compound  system  method  remark  result
a free-standing (011) film of 8 cation layers cut from polar orthorhombic (Pca21) HfO2  polar axis c, with 3 H2O taken up on each face and 1 × (H⁺ taken off on the positive face and H⁺ added on the negative face) per 37 Å² cell  r²SCAN+rVV10  not checked against measurements  effective coordination number in cation layer 7, counted from the positively polarized surface 6.8; effective coordination number in cation layer 8, counted from the positively polarized surface 6.3
polar o-phase (Pca21) ZrO₂ (101) film with 8 layers of metal ions and vacuum on both sides  polar axis c, with 1 × (O²⁻ added on the positive face and O²⁻ taken off on the negative face) per 37 Å² cell  r²SCAN+rVV10  not checked against measurements  effective coordination number in cation layer 7, counted from the positively polarized surface 6.2; effective coordination number in cation layer 8, counted from the positively polarized surface 4.5
a free-standing (010) film of 8 cation layers cut from antipolar orthorhombic (Pbca) Hf0.5Zr0.5O2  indexed on a 10.0 × 5.2 × 5.1 Å cell, Hf and Zr in alternate planes, bare  r²SCAN+rVV10  not checked against measurements  eff. coordination no., cation layer 7 from the higher-vacuum-level side 6.8; eff. coordination no., cation layer 8 from the higher-vacuum-level side 5.0